First-principles data

[r2SCAN] sphalerite (SZn), substitutional phosphorus impurity at the sulfur site, charge +3, C1 symmetry, local vibrational mode: the 4th highest of 4 found about its light atoms, mostly of atoms other than the defect's P, in a phonon gap (remark: its lab check passed, but had no case like this; the defect has a further local mode, which wasn't calculated; the cell may be too small): harmonic wavenumber = 241 cm-1
[DD-PBE0 on HSE06 geometries] wurtzite GaN (P63mc), Li on Ga's site next to interstitial H, charge 0, spin 1/2, about Cs symmetry, nucleus: Ga with 4 N at 1.94 to 1.95 Å, 3.53 Å from the atom with the most spin: quadrupole coupling eQVzz/h of ⁶⁹Ga = -1.74 MHz, net spin on the atom (in its Voronoi cell) = -0.002 electrons
[HSE06 on r²SCAN geometries] amorphous oxide of Ga and Zn in the atomic ratio 1:1, Ga atom (bonded to 4 O; 3.97 Å from the defect) at an O vacancy (charge 0; the missing O was bonded to 1 Ga and 2 Zn; nearest metals Ga at 1.4 Å, Zn at 1.5 Å, Zn at 1.8 Å, Ga at 3.3 Å and Ga at 3.4 Å) (remark: such values missed their lab check; a learned potential made the glass; the sign means little, as η is near 1): quadrupole coupling C_Q of ⁷¹Ga = 13.5 MHz
[B3LYP-D4/C-PCM] third transition state in the aqueous cleavage of the Ge-O bond of Ge(OH)F2-OSiH3 (a cluster model of SiGe's oxide) by HCl, 3 further explicit waters, etchant at 1 mol/L, its parts already together, associative path; at this point: 2 H transfers: Ge-O distance (bond to the leaving group) = 1.942 Å, magnitude of the imaginary frequency = 517 cm-1